[r2SCAN meta-GGA] Sr₂CmRuO₆ (P2₁/c, no. 14): total magnetic moment = 4 μB per formula unit, magnetization = 0.33 T
[r2SCAN meta-GGA] Rh₂Cm₅O₁₂ (C2/m, no. 12): total magnetic moment = 32 μB per formula unit, magnetization = 1.41 T, spin polarization at EF = 100 %
[r2SCAN meta-GGA] Cm₂SnS₅ (Pbam, no. 55): total magnetic moment = 0.00 μB per formula unit
[r2SCAN meta-GGA] UCm₂N₄ (Pbam, no. 55): total magnetic moment = 0.00 μB per formula unit
[r2SCAN meta-GGA] CmPd₃ (Pm3̄m, no. 221): total magnetic moment = 0.00 μB per formula unit
[r2SCAN meta-GGA] AmCm(PO₄)₂ (I4̄m2, no. 119): total magnetic moment = 1 μB per formula unit, magnetization = 0.075 T
[r²SCAN+U] ZnCoCm₂O₆ (R3̄, no. 148): total magnetic moment = 0.00 μB per formula unit
[r2SCAN meta-GGA] SrCmAtO₆ (P3̄1c, no. 163): total magnetic moment = 0.00 μB per formula unit
[r2SCAN meta-GGA] UCm₆O₁₂ (R3̄, no. 148): total magnetic moment = 0.00 μB per formula unit
[r2SCAN meta-GGA] Cm₄NiRh₃ (Pmm2, no. 25): total magnetic moment = 0.00 μB per formula unit
[r²SCAN+rVV10] RbCmSe₄ (P4/nbm, no. 125): total magnetic moment = 0.00 μB per formula unit
[r²SCAN+rVV10] CsCmGeS₄ (P2₁2₁2₁, no. 19): total magnetic moment = 0.00 μB per formula unit
[r2SCAN meta-GGA] Cs₂CmNb₂O₇ (Cmcm, no. 63): total magnetic moment = 0.00 μB per formula unit
[r²SCAN+rVV10] CmAt₂ (R3m, no. 160): total magnetic moment = 8 μB per formula unit, magnetization = 0.79 T
[r²SCAN+U] CrCm₂SbO₇ (Imma, no. 74): total magnetic moment = 3 μB per formula unit, magnetization = 0.25 T
[r2SCAN meta-GGA] Y₃CmZr₄O₁₄ (R3̄m, no. 166): total magnetic moment = 7 μB per formula unit, magnetization = 0.28 T
[r2SCAN meta-GGA] UCm4O10 (I4/m): total magnetic moment = 26 μB per formula unit, magnetization = 1.53 T, spin polarization at EF = 100 %
[r2SCAN meta-GGA] Rh₂Cm₂O₇ (Fd3̄m, no. 227): total magnetic moment = 12 μB per formula unit, magnetization = 1.03 T, spin polarization at EF = 100 %
[r²SCAN+U] MnCmTeO₆ (C2/c, no. 15): total magnetic moment = 0.00 μB per formula unit
[r²SCAN+U] LuFe₄Cm₃O₁₂ (Pm, no. 6): total magnetic moment = 7 μB per formula unit, magnetization = 0.35 T
[r2SCAN meta-GGA] BiCmO₃ (C2/m, no. 12): total magnetic moment = 0.00 μB per formula unit
[r²SCAN+rVV10] Cs₂CmCl₈ (C2/m, no. 12): total magnetic moment = 6 μB per formula unit, magnetization = 0.19 T, spin polarization at EF = 100 %
[r2SCAN meta-GGA] CmZnPO (R-3m): total magnetic moment = 0.00 μB per formula unit